Calculated properties

Q: What does r2SCAN+rVV10 give for O3 on amorphous InGaZnO4 with 6.9 OH/nm² (undissociated, 0.86 molecules/nm²) (remark: one small patch, and a learned potential made the glass; the surface is metastable, as it has a lower form; a bond of the surface opens)?
A: The shortest O-Ga bond length between adsorbate and surface is 1.86 Å, the shortest bond length between adsorbate O and surface O is 1.49 Å and the largest Δr(O–O) upon adsorption is 0.183 Å.

Task: estimate the r2SCAN+rVV10 result for atomic O adsorbed on GaN(0001), with three Cl for every four top Ga atoms (coverage 0.95 per nm²) (remark: the slab has an unscreened polarization field; a bond of the surface opens).
Answer: shortest O-Ga bond length between adsorbate and surface 1.89 Å and shortest O-Cl bond length between adsorbate and surface 1.66 Å

Task: estimate the r2SCAN+rVV10 result for adsorbed H2O on β-Ga2O3(010) after fluorination to 2.9 terminal plus 8.7 bridging F per nm² (undissociated, 0.73 molecules/nm²) (remark: the surface is metastable, as it has a lower form).
Answer: shortest O-Ga bond length between adsorbate and surface 1.95 Å, closest H···F hydrogen-bonding contact, adsorbate O-H as donor 1.55 Å and largest change in O–H bond distance upon adsorption 0.042 Å

Q: What does r2SCAN+rVV10 give for acetic acid adsorbed on bare GaAs(110) (coverage 0.74 per nm², intact)?
A: The shortest O-Ga bond length between adsorbate and surface is 2.04 Å, the largest change in C–O bond distance upon adsorption is -0.046 Å, the largest change in O–H bond distance upon adsorption is 0.026 Å and the largest Δr(C–C) upon adsorption is -0.013 Å.